r2SCAN meta-GGA gives an O atom (bonded to 3 Ga; 3.35 Å from the defect) at an O vacancy holding one H (charge +1; as H on metal; the missing O was bonded to 3 Ga; nearest metals Ga at 1.9 Å, Ga at 2.0 Å, Ga at 2.4 Å, Ga at 2.8 Å and Ga at 3.6 Å) in Ga2O3 in the amorphous phase (remark: not checked against measurements; a learned potential made the glass; without the cell's charged background, about 0.2 eV higher per unit of positive charge; with the core hole its sign may differ) an initial-state ΔBE(O 1s) vs. the O mean in the defect-free film of 0.58 eV and an initial-state O 1s core-level binding energy shift relative to the same atom in the defect-free structure of 0.18 eV.
RPBE predicts that a silicon adatom on palladium (100) (remark: the same calculation in r2SCAN+rVV10 missed its lab check on barriers; the program warned about an electronic state; the slab's magnetism may be an artefact) has a lowest hopping diffusion barrier of 1.671 eV and an activation energy for adatom exchange with a surface atom of 0.410 eV.
LAK on r2SCAN geometries gives an O atom (bonded to 2 In and 1 Zn; to 3 In and 1 Zn without the defect; 1.63 Å from the defect) at an O vacancy (charge 0; the missing O was bonded to 3 In and 1 Zn; nearest metals In at 2.0 Å, In at 2.1 Å, In at 2.5 Å, Zn at 2.8 Å and In at 3.0 Å) in amorphous In-Zn oxide (In:Zn = 2:1) (remark: such values missed their lab check; a learned potential made the glass; it may ionize in a larger cell) a C_Q (e²qQ/h) of ¹⁷O of -4.31 MHz.
HSE06 ΔSCF on r2SCAN geometries gives the beryllium–indium complex (Be_i–In_Ga) in wurtzite GaN (charge +2, atom: In with 4 N at 2.09 to 2.21 Å, part of the defect) (remark: such values missed their lab check, which had only other elements) an In 3d BE shift referenced to the indium-on-gallium defect with charge 0 of 1.05 eV.
r2SCAN molecular dynamics gives the recoil ejection of OSiF2(OH) from the surface of rearranged form of amorphous SiO2 with free OH, then modified (added HF: 5.5 per nm²) (kick along the outward normal to the group OSiF2(OH) as a whole, which has 1 O-Si bond to the surface and whose O lies 2.54 Å below the highest atom, 1.45 nm² cell at 0 K, one trajectory after a recoil of 14.4 eV) (remark: a learned potential made the glass) a maximum pull-back force F_max(OSiF2(OH)) of 5.89 eV/Å, a Δz(OSiF2(OH)) at peak force of 1.64 Å, an angle between the OSiF2(OH) velocity and the surface normal at the moment of escape of 29 deg, an E∥ of OSiF2(OH) as it clears the surface of 0.30 eV, a rotational and vibrational kinetic energy of OSiF2(OH) on leaving the surface of 0.85 eV and a slab kinetic energy as OSiF2(OH) clears the surface of 2.55 eV.
harmonic transition-state theory on RPBE//rev-vdW-DF2 gives the reaction Ir(MeCp)(cod)* → Ir(cod)* + (MeCp)* on Ir(111) precovered with 3.7 NH per nm² (1.61 nm² cell, cod: 1,5-cyclooctadiene) (remark: the layer has a lower arrangement that the search missed; the barrier may be too high, as the path starts above the reactants' lowest state; the search may have missed a lower arrangement of the layer; the saddle is mainly another motion than the bond's breaking; may be too fast, as any rise to the separated fragments isn't counted; the reactant is unbound in this method, so this means little) a log10 of the forward rate coefficient in s⁻¹ at 200 °C of -6.5, a log10 of the forward rate coefficient in s⁻¹ at 300 °C of -3.1 and a log10 of the forward rate coefficient in s⁻¹ at 400 °C of -0.7.
r2SCAN meta-GGA predicts that P-4m2 Si3Ge doped with 1.5×10²¹ cm⁻³ Tl (12.5% of the Ge sites) (long-range-ordered alloy, regularly spaced neutral dopants, constrained to the pristine r2SCAN cell, no SO coupling) (remark: not checked against measurements) has an rms hole–defect scattering matrix element of the dopant multiplied by supercell volume Ω, for q = 0.81 Å⁻¹ at 0.34 eV from the valence band maximum of 160 eV Å³.
HSE06 hybrid DFT gives the sulfur–platinum complex (S_Si–Pt_Si) in diamond cubic Si (charge +1, spin 1/2, about C1 symmetry, nucleus: Pt with 3 Si at 2.33 to 2.35 Å and 1 S at 2.45 Å, part of the defect and with the most spin) (remark: transition-metal guests' couplings missed their lab check; much of the isotropic part may be the PAW potential's error; the orbital term is left out, and may be large) a principal component of A(¹⁹⁵Pt) with the smallest absolute value of 293 MHz, a ¹⁹⁵Pt principal hyperfine coupling constant (second largest in magnitude) of -572 MHz, a largest-magnitude principal value of the ¹⁹⁵Pt hyperfine tensor of -613 MHz and a ¹⁹⁵Pt isotropic hyperfine coupling, core-polarization part of -119 MHz.
r2SCAN meta-GGA gives interstitial H at the Σ5 (210)[001] symmetric tilt grain boundary in fcc Cu (one H atom per 0.14 nm² of boundary, pulled along its normal at 0 K with the lateral lattice held, 30-site bicrystal 3.6 Å across at its narrowest with boundaries 12 Å apart, strain counted from the clean bicrystal's length, tension positive) a σn at ε = 0% of -2.3 GPa, a σn at ε = 3% of 3.2 GPa, a σn at ε = 6% of 7.7 GPa, a σn at ε = 9% of 11.2 GPa and a σn at ε = 12% of 14.0 GPa.
TASK on r2SCAN geometries predicts that substitutionally I-doped w-CdS (P6₃mc), I_S at 2.78% site fraction of the S sublattice, 5.5×10²⁰ cm⁻³ (ordered neutral dopants, r2SCAN+rVV10 lattice parameters of the pristine host, spin-orbit coupling neglected) (remark: not checked against measurements) has a ratio of doped to pristine band group velocity at the Fermi level, with supercell folding corrected for of 1, a Fermi-surface spectral weight of the unfolded band of 98 %, an I-projected weight of the band at EF of 0.9 % and a replaced-atom character of the undoped band at the Fermi surface of 1.3 %.
harmonic transition-state theory on optB88-vdW//rev-vdW-DF2 predicts that adsorbed Ru(acac)2(CO)2 → adsorbed Ru(acac)(CO)2 + adsorbed acac on Ru(0001) pre-covered by Si at 12.6 nm⁻² (1.59 nm² cell, acac: acetylacetonate) (remark: the same calculation in rev-vdW-DF2 missed its lab check on clean surfaces' barriers; the layer has a lower arrangement that the search missed; the search may have missed a lower arrangement of the layer; the path may rise further; only an estimate, as no saddle converged; may be too fast, as any rise to the separated fragments isn't counted) has a log10 of the reaction probability per gas-surface collision at 300 °C of -3.1.
harmonic transition-state theory on r2SCAN+rVV10//rev-vdW-DF2 gives the dissociation step *CCHCHC → *CHCHC + *C on the (111) facet of Pt (remark: the same calculation in rev-vdW-DF2 missed its lab check on barriers) a log10 of the forward rate coefficient in s⁻¹ at 200 °C of -6.2, a log10 of the forward rate coefficient in s⁻¹ at 300 °C of -2.8, a log10 of the forward rate coefficient in s⁻¹ at 400 °C of -0.4 and a log10(k_rev/s⁻¹) at 300 °C, per site at unit coverages of -0.5.
r2SCAN meta-GGA gives the scandium–carbon complex (Sc_Si–C_Si) in 4H-SiC (P6_3mc) (4H polytype, charge -1, on the Si site with 4 C at 1.88 to 1.89 Å, atom: Sc with 4 C at 2.10 to 2.15 Å, part of the defect) a Sc Bader charge q (ground state) of 1.70 e.
binary-encounter-Bethe (BEB) theory on G0W0 levels//ωB97X-D3(BJ) predicts that gaseous LaMe2(OH) (name: hydroxodimethyllanthanum) (remark: not checked against measurements) has a rate coefficient for ionization by electron impact (Maxwell–Boltzmann distribution, k_BT_e = 2 eV) of 1e-15 m³/s, a rate coefficient for ionization by electron impact (Maxwell–Boltzmann distribution, k_BT_e = 3 eV) of 6.2e-15 m³/s, a rate coefficient for ionization by electron impact (Maxwell–Boltzmann distribution, k_BT_e = 5 eV) of 3.1e-14 m³/s and a rate coefficient for ionization by electron impact (Maxwell–Boltzmann distribution, k_BT_e = 10 eV) of 1.3e-13 m³/s.
ωB97M-V//ωB97X-D3(BJ) gives gaseous CrO2(NEtMe)2 (name: bis(ethylmethylamido)dioxochromium) a Cr-centred 3d character of the orbital holding the additional electron in the structurally relaxed anion of 55 %, a N-centred 2p character of the orbital holding the additional electron in the structurally relaxed anion of 18 %, an O-centred 2p character of the orbital holding the additional electron in the structurally relaxed anion of 17 % and a r.m.s. radius of the attached electron's orbital in the geometry-optimised anion of 1.5 Å.
r2SCAN meta-GGA predicts that migration of the copper interstitial in cubic Sc2O3 (path: the lowest for long-range travel, charge +2) (remark: a rival form or path lies close; the supercell may bias an open shell's anisotropy; not checked against measurements) has a migration barrier at a hydrostatic volumetric strain of -1.5% of 0.772 eV, a migration barrier at a hydrostatic volumetric strain of +1.5% of 0.707 eV, a minimum hopping barrier among orientations at ε_biaxial = +2% in the (001) plane of 0.568 eV, an activation energy for migration in the most favorable orientation, uniaxially stressed along [110] to -1% strain of 0.730 eV and an activation energy for migration in the most favorable orientation, uniaxially stressed along [110] to +1% strain of 0.692 eV.
r2SCAN molecular dynamics predicts that the recoil ejection of F from the surface of p(2×2)-reconstructed Ge(100) slab (initially adsorbate-free, tilted dimers) with F added at a surface density of 1.6 nm⁻² (topmost F, bonded to 1 surface Ge atom, initial velocity along the outward normal, 1.28 nm² supercell, T = 0 K) (remark: this method missed its lab check on differences between elements' cohesive energies; from the kinematics of one elastic head-on hit from behind, so not a sputtering threshold) has a minimum He ion energy needed to transfer the threshold recoil energy of 8.80 eV, a minimum Ne ion energy needed to transfer the threshold recoil energy of 5.06 eV, a minimum Ar ion energy needed to transfer the threshold recoil energy of 5.79 eV, a minimum Kr ion energy needed to transfer the threshold recoil energy of 8.39 eV, a minimum Xe ion energy needed to transfer the threshold recoil energy of 11.5 eV and an electron beam energy at the knock-on threshold of 42.1 keV.
HSE06 on r2SCAN geometries gives a Ga atom (bonded to 5 O; 2.52 Å from the defect) at an O vacancy (charge +2; the missing O was bonded to 2 Ga and 1 Zn; nearest metals Zn at 2.4 Å, Ga at 2.5 Å, Ga at 2.8 Å, Ga at 2.9 Å and Zn at 3.3 Å) in Ga-Zn-O in the amorphous phase (Ga:Zn at. ratio 2:1) (remark: such values missed their lab check; a learned potential made the glass) a ⁷¹Ga quadrupolar coupling constant C_Q of 25.3 MHz.
HSE06 ΔSCF on r2SCAN geometries predicts that an O atom (neighbours Ga at 1.84 Å (which has 4 O), Ga at 1.89 Å (4 O), Ga at 1.95 Å (5 O); 2.39 Å from the defect) at an O vacancy holding one H (charge +1; as H on metal; the missing O was bonded to 4 Ga; nearest metals Ga at 1.9 Å, Ga at 2.2 Å, Ga at 2.3 Å, Ga at 2.5 Å and Ga at 3.3 Å) in amorphous In-Ga oxide (In:Ga = 1:5) (remark: not checked against measurements; a learned potential made the glass; without the cell's charged background, about 0.2 eV higher per unit of positive charge) has an O 1s core-level binding energy shift relative to the O average in the defect-free film of 0.56 eV.
ωB97M-V/SMD//B3LYP-D4 gives the NH3-assisted oxidation by H2O2 in water of the Ge-Si bond in a Ge(SiH3)3-SiH3 cluster representing SiGe (multi-step oxidation pathway, 3 extra explicit waters, 1 mol L⁻¹ pre-associated etchant) (remark: this method missed its lab check; ωB97M-V's barriers for Ge and SiGe are far above those from measured etch rates) a ΔG‡ component at 25 °C from the electronic energy in vacuum of 57.0 kJ/mol, a continuum solvation correction ΔΔG_solv to the free-energy barrier at 25 °C of -54.3 kJ/mol, a vibrational zero-point term in the activation Gibbs energy at T = 25 °C of 7.1 kJ/mol, a thermal enthalpy term ΔH‡_therm of the Gibbs energy of activation at 25 °C of 0.5 kJ/mol and a −TΔS‡ at 25 °C of 53.5 kJ/mol.
r2SCAN+rVV10 gives a Cl atom (bonded to Ta, and to Al of the surface; one of 4 alike) of intact adsorbed TaCl5 on bare AlN(10-10) (coverage 1.08 per nm²) (remark: partly dissociated, with a bond stretched by over 18%; at best metastable, as a reacted form is lower) a d(Cl–Ta) of 2.60 Å, a distance from adsorbate Cl to the bonded surface Al atom of 2.29 Å and a vertical position with respect to the top non-H surface atom prior to adsorption of 2.0 Å.
r2SCAN molecular dynamics predicts that the recoil ejection of H from the surface of (110) surface of molybdenum, initially bare, with 1.2 hydrogen atoms added per square nanometer (single trajectory, topmost H bonded to 3 Mo atoms of the slab and given 3.258 eV of kinetic energy along the outward normal, 0.84 nm² supercell, T = 0 K) has a peak restoring force on H of 1.93 eV/Å, a vertical distance risen by H at the point of strongest force of 0.98 Å, a polar ejection angle θ as the H clears the surface of 17 deg, a kinetic energy of H parallel to the surface at the moment of escape of 0.02 eV, a slab KE as H clears the surface of 0.01 eV and a maximum atomic displacement in the slab as the H atom clears the surface of 0.01 Å.
DFT (PBEsol) gives Y-doped BaTiO3 perovskite with 1 Y on Ti sites and 1 interstitial hydrogen per 8 f.u. (most stable configuration found, fully relaxed, P1 symmetry, pseudocubic a ≤ b ≤ c) (remark: not checked against measurements) a lattice parameter a of 4.006 Å, a length of lattice vector b of 4.054 Å, a c lattice parameter of 4.122 Å, a V per formula unit of 66.94 Å³, a mean angle subtended at a shared anion by adjacent octahedral cations of 170.6 deg and a max(abs(α − 90°), abs(β − 90°), abs(γ − 90°)) of 0.3 deg.
LAK ΔSCF on r2SCAN geometries gives a Ga atom (with a share of the trapped electrons; neighbours O at 1.86, 1.87 and 1.94 Å; nearest metal Ga at 2.41 Å; 3.94 Å from the defect) at interstitial H (charge -1; as a hydroxyl; nearest metals Ga at 2.4 Å, Ga at 2.5 Å, Ga at 2.6 Å, Ga at 3.1 Å and Ga at 3.2 Å) in Ga-Zn-O in the amorphous phase (Ga:Zn at. ratio 5:1) (remark: not checked against measurements; a learned potential made the glass; metals trap two of the electrons; includes a lasting rearrangement of the glass; without the cell's charged background, about 0.2 eV higher per unit of positive charge) a Ga 2p core-level binding energy shift relative to the Ga average in the defect-free film of -0.41 eV.